Computed values

CaHI, Sr substituting for Ca in a sheet, 12.5% Sr
functional: SCAN
electron affinity: 2.5 eV

Br$_6$Cs$_2$IrLi [P-3m1], (11-20) surface plane, 14.9 Å film
functional: TASK
electron affinity: 3.2 eV

Ge$_3$Se$_4$ [C2/m], (010) surface plane, 9.3 Å film
functional: GGA-PBEsol
density of states within about 0.2 eV of the Fermi level: 0.303 states/eV per atom

LuNaPo$_2$ [R-3m], (11-20) surface plane, 6.6 Å film
functional: GGA-PBEsol
ionization potential: 4.2 eV

Ag$_3$Au$_2$Zn$_6$ [C2/m], (100) surface plane, 6.2 Å film
functional: HSE
remark: doubtful: it includes the strain energy of another functional's geometry
surface energy: 0.7 J/m²

C$_4$Mo$_3$NbTi$_4$ [R3m], neutral Ti antisite on the Mo site, 24-atom cell, from the pure elements
functional: LDA
remark: doubtful: it includes the strain energy of another functional's geometry
formation energy: -1.0 eV

BaNbO$_8$P$_2$ [P-3m1]
functional: r2SCAN+SOC
density of states within about 0.4 eV of the Fermi level: 0.386 states/eV per atom

SrMg8Zn4 [I4/mmm], neutral N interstitial, 52-atom cell, from the pure elements
functional: vdW-DF2
remark: doubtful: it includes the strain energy of another functional's geometry
formation energy: -1.8 eV